Simulation summary

We ran LDA on an SnS-type monolayer of Ge2STe (Ge and S above, Ge and Te below) (relaxed from a polar start) (remark: not checked against measurements; another form is lower than the polar one) and found that its lattice parameter (armchair) is 4.189 Å, its lattice period along the zigzag axis is 3.932 Å, its geometric thickness (between the outermost planes of atomic centers) is 2.68 Å, its polar cation displacement along the armchair direction is 0.336 Å and its change in electrostatic potential from the vacuum below to the vacuum above is -0.098 V.
We ran r2SCAN on a SnS-type SnGeSSe monolayer with Ge and Se on top and Sn and S on the bottom (energy-minimized from a polar starting model) (remark: not checked against measurements) and found that its lattice parameter (armchair) is 4.642 Å, its lattice period along the zigzag axis is 3.846 Å, its geometric thickness (between the outermost planes of atomic centers) is 2.75 Å, its polar cation displacement along the armchair direction is 0.585 Å, its in-plane P_2D is 452 pC/m and its change in electrostatic potential from the vacuum below to the vacuum above is -0.424 V.
We ran r²SCAN+rVV10 on an SnS-type monolayer of SiGeSeTe (Si and Se above, Ge and Te below) (relaxed from a polar start) (remark: not checked against measurements; another form is lower than the polar one) and found that its lattice parameter (armchair) is 4.679 Å, its lattice period along the zigzag axis is 3.872 Å, its geometric thickness (between the outermost planes of atomic centers) is 2.60 Å, its polar cation displacement along the armchair direction is 0.568 Å and its change in electrostatic potential from the vacuum below to the vacuum above is -0.439 V.